Calculated properties

Crystal & Symmetry & System & Theory & Remark & Result \\
\hline
indium gallium zinc oxide (InGaZnO4) & P2/m & N on the O site (NO), Ga and Zn ordered in rows, charge +1, spin 1, on the O site with 2 Ga and 2 Zn at a mean 1.99 Å, about Cs symmetry, nucleus: In with 6 O at 2.15 to 2.25 Å, 3.12 Å from the atom with the most spin & hybrid DFT (HSE06) & this charge is never the stable one & e²Qq/h of ¹¹⁵In 194 MHz; η_EFG 0.47; spin-up minus spin-down electron count in the atom's Voronoi cell -0.003 electrons; s contribution to the site's PAW-sphere spin magnetisation -0.002 electrons; net p-electron spin within the atom's projector augmented-wave sphere -0.003 electrons \\
cubic indium sesquioxide & - & defect pair of an In-site vacancy and H in an interstitial position (V_In–H_i), charge -1, spin 1/2, on the In site with 6 O at a mean 2.19 Å, about C1 symmetry, nucleus: In with 6 O at 2.09 to 2.21 Å, 2.18 Å from the atom with the most spin & r²SCAN on HSE06 geometries & this charge is never the stable one & e²Qq/h of ¹¹⁵In -158 MHz; spin-up minus spin-down electron count in the atom's Voronoi cell -0.009 electrons \\